{"formula": "magnesium at the Σ3 (112)[1-10] symmetric tilt grain boundary in fcc aluminum", "case": "one solute atom per 0.78 nm²", "xc": "r²SCAN", "remark": "not checked against measurements", "energy change on moving the solute from a substitutional site in bulk Al to the free-surface site where cleavage leaves it [eV]": -0.21}